isolated Hf adatom at the A-type step (square microfacet) of Pt(111) / RPBE (remark: the same calculation in r2SCAN+rVV10 missed its lab check on barriers; the adatom is metastable, as it's lower once it enters or rearranges the surface) / upper-terrace surface diffusion activation energy, hop mechanism: 0.139 eV / diffusion barrier for hopping along the lower step edge: 0.741 eV / step-edge crossing barrier for a downward hop, referenced to the adatom at the upper edge: 1.030 eV / Ehrlich–Schwoebel barrier for hopping (step-descent saddle energy minus terrace saddle energy): 0.893 eV / interlayer diffusion barrier by the exchange (push-out) mechanism, from the upper step edge: 0.030 eV / ΔEES for the exchange mechanism, ETS(descent) − ETS(terrace): -0.107 eV
a single Ti adatom at a B step (with a triangular microfacet) of Au(111) / r²SCAN+rVV10 (remark: this method missed its lab check on barriers; a lower site may have been missed; the adatom is metastable, as it's lower once it enters or rearranges the surface) / upper-terrace surface diffusion activation energy, hop mechanism: 0.143 eV / diffusion barrier for hopping along the lower step edge: 0.370 eV / step-edge crossing barrier for a downward hop, referenced to the adatom at the upper edge: 0.501 eV / Ehrlich–Schwoebel barrier for hopping (step-descent saddle energy minus terrace saddle energy): 0.357 eV
isolated Sn adatom at the A-type step (square microfacet) of Pd(111) / RPBE (remark: the same calculation in r2SCAN+rVV10 missed its lab check on barriers; the slab's magnetism may be an artefact) / upper-terrace surface diffusion activation energy, hop mechanism: 0.112 eV / diffusion barrier for hopping along the lower step edge: 0.359 eV / step-edge crossing barrier for a downward hop, referenced to the adatom at the upper edge: 0.546 eV / Ehrlich–Schwoebel barrier for hopping (step-descent saddle energy minus terrace saddle energy): 0.555 eV / interlayer diffusion barrier by the exchange (push-out) mechanism, from the upper step edge: 0.255 eV / ΔEES for the exchange mechanism, ETS(descent) − ETS(terrace): 0.264 eV